Simulation summary

| Formula | Case | Theory | Remark | Shortest bond from adsorbate C to surface Mo [Å] | Shortest bond from adsorbate O to surface Mo [Å] | Largest change in C-O bond length on adsorption [Å] | Largest change in Co-C bond length on adsorption [Å] | Largest change in C-C bond length on adsorption [Å] |
|---|---|---|---|---|---|---|---|---|
| dicobalt hexacarbonyl tert-butylacetylene adsorbed on Mo(110), with half a layer of O in threefold hollows (2×1) | coverage 0.55 per nm², intact | r2SCAN+rVV10 | at best metastable, as a reacted form is lower in r2SCAN+rVV10 | 2.07 | 2.12 | 0.199 | 0.108 | -0.021 |